First-principles data

Within DFT-r2SCAN, CaCePt$_{4}$ [F-43m] is found to have a DOS at the Fermi level (SOC included) of 1.14 per eV per atom.
Within DFT-r2SCAN, Hf$_{6}$N [P-31c] is found to have a DOS at the Fermi level (SOC included) of 0.68 per eV per atom and a cohesive energy per atom with spin-orbit coupling (SOC) of 6.46 eV atom⁻¹.